Simulation summary

compound, space group, case, functional, remark, result
gaseous P(vinyl)⁺, -, "doublet, rearranged, cation of: vinylphosphorus", ωB97X-D3(BJ), -, shortest P-C distance 1.709 Å
GaAs, F4̄3m, "knocked-on arsenic atom, single 27.1 eV recoil event in a 144-atom cell at 0 K, 4-fold Ga coordination, launched ~3° from [110] and 33° from the vector to a bonded neighbour, initial line of flight passing 0.2 Å from the As atom 4.0 Å ahead", PBEsol on r²SCAN geometries, not checked against measurements, energy stored in the relaxed damage 7.11 eV
free-standing (112) slab of tetragonal (P42/nmc) Hf₀.₅Zr₀.₅O₂ with 8 cation layers, -, "uncapped, strained -3% along both in-plane axes, Hf and Zr each occupying every other cation plane, face indexed on a 3.6 × 3.6 × 5.2 Å lattice", r²SCAN+rVV10, "not checked against measurements; the film left that phase as it relaxed, and what it became depends on the search", excess stress per face along the cell's 4.91 Å edge (positive if tensile) 1.42 N/m; excess stress per face perpendicular to the cell's 4.91 Å edge (positive if tensile) 12.58 N/m; magnitude of the shear excess stress per face along the cell's 4.91 Å edge 0.01 N/m
monoclinic ZrO₂, -, "O vacancy paired with a C dopant on an O site, charge -1, spin 1/2, on the O site with 4 Zr at a mean 2.21 Å and the O site with 3 Zr at a mean 2.09 Å, about C1 symmetry, nucleus: Zr with 7 O at 2.06 to 2.28 Å, 3.39 Å from the atom with the most spin", HSE, "hardly checked against measurements for such a metal; much of the isotropic part may be the PAW potential's error; the isotropic part is numerically unsure by about 3 MHz; the orbital term is left out, and may be large; the isotropic part lacks core polarization", principal ⁹¹Zr hyperfine value (smallest in size) -8.86 MHz; principal ⁹¹Zr hyperfine value (middle in size) -9.67 MHz; principal ⁹¹Zr hyperfine value (largest in size) -10.6 MHz